hexagonal lanthanum sesquioxide, Al substitutional on La, charge +1, C1 but nearly Cs symmetry, local vibrational mode: the highest of 4
functional: HSE06 at r²SCAN's lattice
remark: its lab check passed, but had no case like this
harmonic wavenumber: 672 1/cm